Calculated properties

1. Sc8Te4Se3S (R-3m): r2SCAN nearest neighbours (Sc–S) 2.53 Å, nearest neighbours (Sc–Se) 2.69 Å, nearest neighbours (Sc–Te) 2.95 Å
2. tetragonal Rb2PaF6 (No. 136): r2SCAN electrons per atom (filled shells, Rb 4p) 6.0, band centre from the valence band top (filled shells, Rb 4p) -12.04 eV, electrons per atom (filled shells, Pa 6d) 1.1, band centre from the valence band top (filled shells, Pa 6d) -7.12 eV, electrons per atom (filled shells, Pa 5f) 1.7, band centre from the valence band top (filled shells, Pa 5f) -2.59 eV